Compound; System; Method; Remark; Result
N on O's site with added H near the interface of amorphous Al2O3 on amorphous InGaZnO4; 2.7 Å into the amorphous InGaZnO4 from interface 2; HISS; "one site in one model; the passivant doesn't stay bonded at the defect; a nearby site is lower; a lower state of another sort isn't counted; includes a wider rearrangement of the stack; an unsure charge correction; its depth differs with its charge; the same calculation in HSE06 missed its lab check"; defect level (+6/+3) above EV of a-InGaZnO4 2.07 eV
Zn_Si defect near the interface between amorphous SiO2 and the amorphous InGaZnO4 beneath it; distance to interface 1 = 1.1 Å, in a-SiO2, O coordination number 4; DFT-HSE06; "one site in one model; a metastable level; includes a wider rearrangement of the stack; involves a charge at which the stack's own anions bond to each other; not converged with the cell's size; this method missed its lab check"; "defect level (0/-1) above EV of a-InGaZnO4 1.35 eV; depth of the (0/-1) defect level below the conduction band edge of amorphous InGaZnO4 1.27 eV; defect level (0/-1) above EV of a-SiO2 1.80 eV; depth of the (0/-1) defect level below the conduction band edge of amorphous SiO2 5.67 eV"
Zn_Hf defect near the interface between amorphous HfO2 and the amorphous InGaZnO4 beneath it; distance to interface 2 = 2.6 Å, in a-HfO2, O coordination number 6; DFT-HSE06; "one site in one model; a metastable level; includes a wider rearrangement of the stack; this method missed its lab check"; "defect level (0/-1) above EV of a-InGaZnO4 2.00 eV; depth of the (0/-1) defect level below the conduction band edge of amorphous InGaZnO4 0.62 eV; defect level (0/-1) above EV of a-HfO2 1.54 eV; depth of the (0/-1) defect level below the conduction band edge of amorphous HfO2 4.01 eV"